Ho3SnSe2 (Immm) | r2SCAN+rVV10 (remark: 4f moments left out) | net magnetization: 0.00 μB per atom
Zr6P2N (#12) | DFT-r2SCAN | elongation of the equilibrium crystal shape: 1.04 | ECS flatness: 1.07 | surface area fraction of the dominant form on the equilibrium crystal shape: 36.4 % | surface energy weighted by Wulff facet area fractions: 1.83 J/m^2 | formation energy of a 5 nm nanoparticle: -0.993 eV per atom | degree of sphericity of the equilibrium crystal habit: 0.93
Dy4Te3S4 (#12) | DFT-HSE06 (remark: without spin-orbit coupling) | N_v*K* for holes (HSE06): 3.9 | smallest eigenvalue of the HSE06 hole effective mass tensor: 0.34 m_0 | largest eigenvalue of the HSE06 hole effective mass tensor: 2.58 m_0 | HSE06 minimum direct VB1–VB2 splitting near the VBM: 0.27 eV | assured HSE06 complexity factor for holes: 2.2 | assured hole density-of-states effective mass (HSE06): 1.08 m_0
6H-SrIrO3 (C2/c), neutral O vacancy | DFT-r2SCAN | change in net magnetic moment per vacancy: 0.30 μ_B
Sm2Hf2O7 (Fd-3m) | DFT-r2SCAN | mass density: 8.62 g cm⁻³ | E_hull (compound itself excluded from the hull): -39 meV atom⁻¹
ZrCu3Si2 (#12) | DFT-r2SCAN | heat of formation: -0.40 eV per atom
Sm2Mg2Zn15 (R-3m) | DFT-r2SCAN (remark: 4f moments left out) | net magnetization: 0.00 μB per atom
Pd3Ag (114) (#139) | DFT-r2SCAN | surface formation energy: 1.36 J/m^2
Ga2SiS (#122), Cu incorporated on the Ga sublattice (Cu_Ga) | the study of a defect (r2SCAN, against HSE06's band edges) | formation energy of the defect with the Fermi level at mid-gap, under growth conditions that favour it: 1.41 eV
MgPd2Al (#123) | DFT-r2SCAN | bulk modulus: 126 GPa
Ba3La8PtF32 (#1) | PBE0 | calculated smallest direct gap: 5.02 eV | mass density: 5.96 g cm⁻³ | E_hull (compound itself excluded from the hull): 61 meV atom⁻¹
Ba4HfTi3O12 (R3m), no spin | DFT-HSE06 | calculated band gap: 4.30 eV